Simulation summary

ReCoIn [I4mm]
functional: MACE-MPA-0 (machine-learned potential)
shear modulus (Hill average): 65.67 GPa
Young's modulus (Hill average): 173.1 GPa
elastic constant C11: 263.4 GPa
elastic constant C12: 107.3 GPa
elastic constant C13: 119.3 GPa
elastic constant C33: 211.6 GPa